FeCu3Ni3 (I4mm, No. 107) was studied in PBEsol, where its calculated density equals 9.222 g/cm^3, its mean NN distance equals 2.465 Å, its cell length a equals 2.471 Å, its lattice constant c equals 24.93 Å and its average Cu-site bond length (12 nearest neighbors) equals 2.499 Å.
Ti2PdAuGa4 (Amm2, No. 38) was studied in r2SCAN, where its calculated density equals 8.735 g/cm^3, its mean NN distance equals 2.555 Å, its cell length a equals 6.407 Å, its lattice parameter b equals 3.944 Å, its lattice constant c equals 10.20 Å and its average Ti-site bond length (17 nearest neighbors) equals 3.121 Å.
Within r2SCAN, SrNiP6 (C2/m, No. 12) is found to have a calculated density of 3.450 g/cm^3, a mean NN distance of 2.315 Å, a cell length a of 7.702 Å, a lattice parameter b of 8.038 Å, a lattice constant c of 5.985 Å and a lattice parameter β (conventional cell) of 120.4 deg.
Pt4NiCu5 (P4/mmm, No. 123) was studied in PBEsol, where its calculated density equals 15.01 g/cm^3, its mean NN distance equals 2.566 Å, its cell length a equals 2.727 Å, its lattice constant c equals 17.21 Å and its average Ni-site bond length (12 nearest neighbors) equals 2.535 Å.
Hf2Cu2GaSiAs2 (P-4m2, No. 115) was studied in r2SCAN, where its calculated density equals 9.464 g/cm^3, its mean NN distance equals 2.588 Å, its cell length a equals 3.655 Å, its lattice constant c equals 9.608 Å and its average Ga-site bond length (8 nearest neighbors) equals 2.716 Å.
Within rVV10, HfZrVSe6 (R3) is found to have a calculated density of 6.066 g/cm^3, a mean NN distance of 2.611 Å, a cell length a of 6.405 Å, a lattice constant c of 18.36 Å and an average Se-site bond length (3 nearest neighbors) of 2.659 Å.
MgSe (I-43m) was studied in r2SCAN, where its calculated density equals 2.610 g/cm^3, its mean NN distance equals 2.505 Å, its cell length a equals 8.071 Å and its average Mg-site bond length (4 nearest neighbors) equals 2.574 Å. Measurements on MgSe (rock salt, Fm-3m) find a density of 4.2 g/cm³.
Within PBEsol, Nb2MnIr2NiAl2 (P-4m2, No. 115) is found to have a calculated density of 10.94 g/cm^3, a mean NN distance of 2.620 Å, a cell length a of 4.288 Å, a lattice constant c of 6.090 Å and an average Nb-site bond length (8 nearest neighbors) of 2.630 Å.